Calculated properties

compound & symmetry & case & measured & method & result \\
\hline
zinc-blende GaP & F-43m & (001) in-plane biaxial strain of +0.75% & unstrained GaP (F-43m): Poisson's ratio 0.31 (single crystal), longitudinal speed of sound 6.33 km/s, transverse speed of sound 3.75 km/s; unstrained GaP (zincblende, F-43m): Debye temperature 460 K (300 K) & DFT-PBEsol & ν_VRH 0.236; longitudinal sound speed in the polycrystalline material 6.059 km/s; speed of sound (shear waves, polycrystal) 3.562 km/s; θD from the mean sound velocity 431.0 K \\
zinc-blende CdS & F-43m & uniaxial strain ∥ [111]: +3.6%, transverse dimensions constant & unstrained CdS (sphalerite, F-43m): band gap 2.42 eV (298 K) & HSE06@PBE & computed E_gap 1.87 eV \\
Al1 B1 P2 & R3m & uniaxial strain ∥ [0001]: +1.6%, transverse dimensions constant & - & DFT-PBEsol & lowest Γ-point phonon frequency excluding acoustic modes (imaginary reported as negative) 135.2 cm-1 \\
β-MoB2 & - & - & - & DFT-PBEsol & ρ0λ along c 6.618 10⁻¹⁶ Ω m² \\